Computed values

| Compound | Space group | System | Method | Electron work function [eV] |
|---|---|---|---|---|
| (110)-oriented cubic ZnCuNiRh surface | F-43m, No. 216 | 4.1 Å slab | LDA | 5.14 |